compound  symmetry  case  functional  energy relative to the unstrained cell [meV/atom]  uniaxial stress, positive in tension [GPa]
trigonal tellurium  P3121, no. 152  under uniaxial strain of +0.75% in the [11-20] direction  PBE+rVV10L  0.131  0.186